Computed values

TaZr2Se6 in R-3, ultrathin sheet, 2-layer stack by r2SCAN+D3(BJ) -> energy of cleavage 0.4 J/m^2
BaCa2MgSi2O8 in P-3 by DFT-PBEsol -> B_0 111 GPa
B4P2AsSb in Cm, (010) surface, 5.0 Å thick by DFT-PBEsol -> work function φ 5.3 eV
Zn5Sr2Ge3 in Cmm2, substitutional Al on the Zn site (next to 1 Ge and 4 Zn), 1/15 substitution by DFT (LDA) (remark: doubtful: it includes the strain energy of another functional's geometry) -> ΔE_sub -0.1 eV
Al4RuCo2Pt in I4/mmm by PET-OMat-S (machine-learned potential) -> volume 13 Å³/atom
Pt2SrB in P3212 by mTASK -> D(E) averaged from about 0.4 eV below to about 0.4 eV above E_F 0.319 states/eV per atom
ordered Cd0.2Hg0.8Se0.3S0.5Te0.2 in C2 by r2SCAN+D3(BJ)-ATM (remark: doubtful: it includes the strain energy of another functional's geometry) -> formation enthalpy -0.3 eV atom⁻¹
cubic perovskite MoBaO3 in Pm-3m, substitutional Mn on the Mo site, 1/8 substitution by DFT-PBEsol (remark: doubtful) -> ΔE_sub 0.8 eV
InSrB2O6 in R-3, substitutional Ge on the B site, 1/8 substitution by DFT-r2SCAN -> unit-cell parameter a 5.000 Å, cell length c 17.29 Å, average distance from the dopant site to its 3 nearest neighbors 1.781 Å, relative change in volume per atom -0.185 %
Zr6PdSe2, (10-10) film, about 13 Å thick (on the ordered crystal's own axes) by DFT-HSE06 -> calculated E_g 0.0 eV
ZnCuPt2Sc4 in R-3m, (11-20) surface, 9.2 Å thick by DFT-PBEsol -> D(E) averaged from about 0.2 eV below to about 0.2 eV above E_F 0.876 states/eV per atom
Pd2Mo in Cmcm, (001) surface, 11.1 Å thick by SOGGA -> work function φ 5.0 eV
CrKTe2 in R-3m by rMS-RPBEl -> net spin moment 0.8 μB per atom
AuPdPt4 in P4/mmm, (110) surface, 7.9 Å thick by DFT-r2SCAN -> work function φ 5.6 eV
CdSnAsSb in R3m, (11-20) surface, 4.4 Å film by DFT-HSE06 -> calculated direct band gap 1.562 eV
AgNCO in P21/m, substitutional As on the O site, 1/8 substitution by GW (G0W0@r2SCAN) -> calculated largest gap near E_F 0.985 eV, calculated HOMO-LUMO gap 0.948 eV